Calculations on rhombohedral InGa3BP5 (R3m, rhombohedral) with DFT (PBEsol) yield a bulk modulus of 87 GPa.
With DFT (r2SCAN), we obtain for orthorhombic mercury zinc sulfide HgZn3S4 (Amm2, orthorhombic) a volume of 21.0 Å³/atom.